DFT results

DFT (r2SCAN) predicts that Zr$_3$C$_2$ (R-3c) has an average volume per atom of 15.5 Å^3/atom.
r²SCAN+D3(BJ) gives HgGaSTe (P-3m1) a lowest ω$_{opt}$(Γ) (< 0 if imaginary) of 13.27 1/cm.
hybrid DFT (HSE06) gives L12 PtFe$_3$ (+1.2% biaxial strain in the (110) plane) (remark: without LO-TO splitting) a highest optical phonon frequency at Γ of 283 1/cm.
rSCAN gives Na$_2$RbH$_2$F (I4/mmm) a calculated E$_g$ of 4.23 eV.
DFT (PBEsol) predicts that Ti3AgN (P63/mmc) has a formation energy of -0.80 eV per atom.
PET-OMat-S (machine-learned potential) predicts that Y4S4TeSe (C2/m) has a formation energy of -1.96 eV per atom.
DFT (PBEsol) gives SnZn$_2$Mg$_3$ (P4/mmm) an electronic density of states near the Fermi level (within about 0.2 eV) of 0.373 states/eV per atom.
vdW-DF2 gives ScIrGa2 (Cmcm) (-1.5% uniaxial strain along [010]) (remark: doubtful: it relaxed to a cell whose proportions differ from the given one's by over 8%) an average volume per atom of 18.5 Å^3/atom.
DFT (r2SCAN) predicts that La$_3$ZnO (Pm-3m) (on the lattice of MgLa3O) has a ⟨d$_{NN}$⟩ of 2.774 angstrom and an average Zn-site bond length (12 nearest neighbors) of 3.623 angstrom.
r²SCAN+D3(BJ)-ATM predicts that CuPdScGe$_2$ (I-4m2) (-1.2% biaxial strain in the (001) plane) has an electronic density of states near the Fermi level (within about 0.2 eV) of 0.340 states/eV per atom, a strain energy per atom of 2.414 meV/atom and a ⟨σ$_∥$⟩ (tension positive) of -2.048 GPa.
PBEsol on HSE06 bands + SOC gives InSc$_2$YN$_4$ (P4/mmm) (remark: doubtful) a 300 K electron mobility averaged over x, y and z of 1120 cm² V⁻¹ s⁻¹, an electron mobility perpendicular to the c axis at 300 K of 1151 cm² V⁻¹ s⁻¹, an electron mobility along the c axis at 300 K of 1058 cm² V⁻¹ s⁻¹, an electron mobility at 300 K averaged over directions in the strained plane of 1151 cm² V⁻¹ s⁻¹, a μ$_n$ (300 K, normal to strain plane) of 1058 cm² V⁻¹ s⁻¹ and an orientation-averaged mobility of holes at 300 K of 124.8 cm² V⁻¹ s⁻¹.
r²SCAN+D3(BJ) predicts that AuGdSTe (R-3m) has a lowest ω$_{opt}$(Γ) (< 0 if imaginary) of 26.07 1/cm.